Task: estimate the DD-RSH-CAM result for ilmenite-type NaMgCl3.
Answer: calculated bandgap difference (lowest direct − fundamental, DD-RSH-CAM) 0.00 eV

Q: What does DD-RSH-CAM with spin-orbit coupling give for magnesium indium selenide (MgIn2Se4) (I-4)?
A: The calculated bandgap difference (lowest direct − fundamental, DD-RSH-CAM) is 0.00 eV.

Task: estimate the DD-RSH-CAM with spin-orbit coupling result for ordered NaI0.2Cl0.8 (I4/m).
Answer: calculated bandgap difference (lowest direct − fundamental, DD-RSH-CAM) 0.00 eV

Task: estimate the DD-RSH-CAM result for Na5C2H3Cl5 (P2/m).
Answer: calculated bandgap difference (lowest direct − fundamental, DD-RSH-CAM) 0.00 eV

Q: What does DD-RSH-CAM with spin-orbit coupling give for Tl2BaF4 (I4/mmm)?
A: The calculated bandgap difference (lowest direct − fundamental, DD-RSH-CAM) is 0.86 eV.

Q: What does DD-RSH-CAM with spin-orbit coupling give for YBi2O4Cl (P4/mmm)?
A: The calculated bandgap difference (lowest direct − fundamental, DD-RSH-CAM) is 0.47 eV.

Q: What does DD-RSH-CAM with spin-orbit coupling give for TlBiBrCl5 (C2/m)?
A: The calculated bandgap difference (lowest direct − fundamental, DD-RSH-CAM) is 0.50 eV.

Q: What does DD-RSH-CAM with spin-orbit coupling give for SrBNCl2 (P3m1)?
A: The calculated bandgap difference (lowest direct − fundamental, DD-RSH-CAM) is 0.96 eV.

Q: What does DD-RSH-CAM with spin-orbit coupling give for Sr2Bi2S5 (P-3m1)?
A: The calculated bandgap difference (lowest direct − fundamental, DD-RSH-CAM) is 0.00 eV.

Task: estimate the DD-RSH-CAM with spin-orbit coupling result for demicheleite-(Br) (bismuth sulfide bromide).
Answer: calculated bandgap difference (lowest direct − fundamental, DD-RSH-CAM) 0.07 eV

Task: estimate the DD-RSH-CAM with spin-orbit coupling result for ordered Cd0.25Zn0.75Se (P-43m).
Answer: calculated bandgap difference (lowest direct − fundamental, DD-RSH-CAM) 0.00 eV

Q: What does DD-RSH-CAM with spin-orbit coupling give for zinc-blende beryllium telluride?
A: The calculated bandgap difference (lowest direct − fundamental, DD-RSH-CAM) is 1.78 eV.

Q: What does DD-RSH-CAM give for Mg7O6(OH)2 (P-3m1)?
A: The calculated bandgap difference (lowest direct − fundamental, DD-RSH-CAM) is 0.00 eV.

Task: estimate the DD-RSH-CAM with spin-orbit coupling result for Ca2(PO4)I (Pbcm).
Answer: calculated bandgap difference (lowest direct − fundamental, DD-RSH-CAM) 0.00 eV

Task: estimate the DD-RSH-CAM with spin-orbit coupling result for Na4TeI2 (R-3m).
Answer: calculated bandgap difference (lowest direct − fundamental, DD-RSH-CAM) 0.00 eV

Q: What does DD-RSH-CAM give for Na9(N3)Cl8 (C2/m)?
A: The calculated bandgap difference (lowest direct − fundamental, DD-RSH-CAM) is 0.51 eV.

Q: What does DD-RSH-CAM with spin-orbit coupling give for KSnCl3 (Cmc21)?
A: The calculated bandgap difference (lowest direct − fundamental, DD-RSH-CAM) is 0.16 eV.

Task: estimate the DD-RSH-CAM with spin-orbit coupling result for ordered Ga1.125Al0.875O3 (P1).
Answer: calculated bandgap difference (lowest direct − fundamental, DD-RSH-CAM) 0.00 eV

Task: estimate the DD-RSH-CAM with spin-orbit coupling result for dilithium tetrachlorozincate (Li2ZnCl4) (Fd-3m).
Answer: calculated bandgap difference (lowest direct − fundamental, DD-RSH-CAM) 0.00 eV

Task: estimate the DD-RSH-CAM with spin-orbit coupling result for CdIBr (P-3m1).
Answer: calculated bandgap difference (lowest direct − fundamental, DD-RSH-CAM) 0.00 eV

Task: estimate the DD-RSH-CAM result for boron nitride (BN) (F-43m).
Answer: calculated bandgap difference (lowest direct − fundamental, DD-RSH-CAM) 5.15 eV

Q: What does DD-RSH-CAM with spin-orbit coupling give for CaPb2I6 (R-3m)?
A: The calculated bandgap difference (lowest direct − fundamental, DD-RSH-CAM) is 0.00 eV.

Q: What does DD-RSH-CAM with spin-orbit coupling give for ordered Ga0.8Al0.2As (Cmc21)?
A: The calculated bandgap difference (lowest direct − fundamental, DD-RSH-CAM) is 0.00 eV.

Task: estimate the DD-RSH-CAM with spin-orbit coupling result for CdI2-type magnesium bromide (P-3m1).
Answer: calculated bandgap difference (lowest direct − fundamental, DD-RSH-CAM) 0.00 eV